Computed values

ilmenite-type O3SiZn in R-3, -0.75% uniaxial strain parallel to [1-100] by DFT (r2SCAN) (remark: without LO-TO splitting) => ω_max(Γ) 799 cm^-1
Ca2Au in Cmce, +0.5% uniaxial strain along [100] by hybrid DFT (HSE06) (remark: without LO-TO splitting) => ω_max(Γ) 174 cm^-1
SeTe2 in P1, -0.5% (001) biaxial strain by HSE06+D3 (remark: without LO-TO splitting) => ω_max(Γ) 196 cm^-1
ordered Si0.3Ge0.7 in R3m, +1% (0001) biaxial strain by DFT (r2SCAN) (remark: without LO-TO splitting) => ω_max(Γ) 464 cm^-1